{"compound": "a-C:H (32 at.% H, density 1.887 g/cm³)", "method": "r2SCAN+rVV10", "remark": "a learned potential made the glass", "Young's modulus [GPa]": 134.487, "mean coordination": 3.220, "mean bond length [Å]": 1.434, "formation energy [eV/atom]": 0.213, "pressure [GPa]": 3.675}
{"compound": "amorphous C63Si37 at 2.008 g/cm³", "method": "r2SCAN+rVV10", "remark": "a learned potential made the glass", "Young's modulus [GPa]": 139.534, "mean bond length [Å]": 1.824, "formation energy [eV/atom]": 0.520, "pressure [GPa]": -5.004}